DFT results

surface reaction Al(CH3)2Cl2* → Al(CH3)Cl2* + CH3* over Al-terminated D0_23-ZrAl3(110) by rev-vdW-DF2 (remark: the saddle is mainly another motion than the bond's breaking; further bonds break past the saddle) → stretched Al-C bond length in the TS geometry (bond breaking) 1.96 Å, magnitude of the TS imaginary frequency with the slab atoms held fixed 63 cm^-1, net atomic Bader charges summed over the adsorbate in the transition state -1.01 e, E_ZPE(TS) − E_ZPE(IS) -0.01 eV